{"formula": "LaGa3B4O12", "sg": "R32", "xc": "DFT (PBE)", "mass density [g/cm3]": 4.722, "nearest-neighbor distance averaged over all atoms [Å]": 1.521, "unit-cell parameter a [Å]": 9.620, "unit-cell edge length c [Å]": 7.677, "mean bond length between the Ga site and its 6 nearest neighbours [Å]": 2.014}